Calculated properties

Within DFT-HSE06, a Ge dangling bond (backed by two Si and one Ge) with added OH near the interface of SiO2 on relaxed Si0.25Ge0.75(001) (0.9 Å into the Si0.25Ge0.75 from interface 1) (remark: one site in one model; the site was built around H, so may be tight; a lower structure may be missing; the passivant also bonds to other atoms; its rebonding leaves an atom further out short of a bond; not checked against measurements) is found to have a BE relative to a free OH radical (positive = bound), charge state +1 initial and final of 3.61 eV.